Simulation summary

We ran DFT (LDA) on SnInAg₁₀ (space group #12) (biaxially strained by +3% in the (001) plane) and found that its density of states within about 0.4 eV of the Fermi level is 0.271 states/eV per atom.